Compound, System, Theory, Remark, (+/0) charge transition level below the CBM [eV], (0/-) charge transition level below the CBM [eV], (+/-) charge transition level above the VBM [eV], (+/0) charge transition level above the VBM [eV], (0/-) charge transition level above the VBM [eV]
single N-for-O substitution in an amorphous InGaZnO₄ model obtained by cooling at 270 K ps⁻¹, "at an O site originally bonded to Ga at 1.83 Å, Ga at 1.99 Å, In at 2.21 Å, In at 2.45 Å", HSE06 (relaxed in HSE06), "a learned potential made the glass; not checked against measurements, and a related check on crystals missed; one site in one model; may include the glass's own relaxation", 1.02, 1.18, 1.28, 1.36, 1.20